r2SCAN gives a (11-20) slab of rhombohedral Fe₃CoNi (R3m) (film 4.9 angstroms in thickness) (remark: not the ground state) a magnetic moment of 2.27 μB/atom.
HSE12s gives a (100) slab of tetragonal VSiSb (P4/nmm) (film 3.5 angstroms in thickness) a magnetic moment of 0.67 μB/atom.
TASK predicts that a (001) film of MnGaSn (about 12 Å thick) has a magnetic moment of 1.18 μB/atom.
PBEsol predicts that hexagonal Co₃Zn (P-6m2) has a magnetic moment of 1.04 μB/atom.